| compound | case | method | remark | frequency of the highest harmonic H mode [cm-1] | H Bader charge [e] |
|---|---|---|---|---|---|
| H_i defect in amorphous In-Ga-Zn oxide, cation ratio In:Ga:Zn = 5:1:6 | charge -1, H coordinated by Zn at 1.64 Å and In at 2.02 Å, nearest-neighbour O of H at 2.71 Å | DFT (r2SCAN) | a learned potential made the glass; this method's wavenumbers just missed their lab check | 1490 | -0.43 |